{"formula": "3C-SiC", "xc": "PBEsol+D3", "theoretical band gap [eV]": 1.24, "measured": "band gap 2.2 eV (3C, bulk)"}
{"formula": "cubic KAgGeF₆", "sg": "F4̄3m, cubic", "xc": "PBE", "Poisson's ratio (Hill average)": 0.382, "longitudinal speed of sound in a polycrystal [km/s]": 3.779, "transverse speed of sound in a polycrystal [km/s]": 1.649, "elastic Debye temperature [K]": 213.8}